DFT results

At the QSGW level, CO<sub>2</sub> in R-3m (P = 1.5 GPa) shows a computed minimum direct band gap of 13.07 eV.
According to MACE-MPA-0 (machine-learned potential), Sc4BiSb3 in Cmmm has a min. optical phonon freq. at Γ (imag. as negative) of 58.05 1/cm.
According to PBEsol, L11 PdPt has a room-temperature resistivity of 8.4 uOhm cm.
At the PBEsol level, hafnium vanadium tungsten oxide (HfV<sub>2</sub>WO<sub>10</sub>) in P4 shows a second-order elastic constant C<sub>33</sub> of 211.4 GPa, a second-order elastic constant C<sub>44</sub> of 30.55 GPa, a Poisson's ratio ν<sub>H</sub> in the Hill approximation of 0.300, an isotropic aggregate V<sub>P</sub> of 5.628 km/s, a shear sound speed (polycrystalline) of 3.008 km/s and a θ<sub>D</sub> from elastic constants of 421.1 K.
At the SG4 level, NaScTiPbO<sub>6</sub> in R3 (remark: doubtful) shows a direction-averaged hole mass m<sub>h</sub> (harmonic mean) of 1.781 m_e.
According to PBEsol, Mg2PtO4 in Pbam has a compression modulus of 164 GPa.
According to optB88-vdW, strontium bismuth tantalum oxide (Sr<sub>2</sub>BiTaO<sub>6</sub>) in R-3 has a direction-averaged hole mass m<sub>h</sub> (harmonic mean) of 0.521 m_e.
According to PBEsol, lead strontium niobium oxide (Pb<sub>3</sub>SrNb<sub>2</sub>O<sub>9</sub>) in P-3m1 has an atomic volume of 15.6 Å^3/atom.
According to HSE06+D3(BJ), zinc tin sulfide (ZnSnS<sub>3</sub>) in R-3 has a formation energy from the elements of -0.69 eV per atom.
According to rev-vdW-DF2, Ta<sub>3</sub>CN<sub>2</sub> in Amm2 has an atomic volume of 11.6 Å^3/atom.
At the r2SCAN level, barium gold zinc silicide (BaAuZn<sub>2</sub>Si) in I4mm shows a ρ × λ parallel to the c axis of 15.96 10⁻¹⁶ Ω m².
At the HSE06 level, B4PAsSb2 in Pmm2 shows a computed minimum direct band gap of 0.893 eV.